{"formula": "Zr3N", "sg": "P-31m", "case": "(0001) surface", "xc": "r2SCAN", "surface energy [J/m2]": 1.98}
{"formula": "Li3YMn2Zr2N6", "sg": "P3m1", "xc": "r2SCAN", "bulk modulus [GPa]": 141}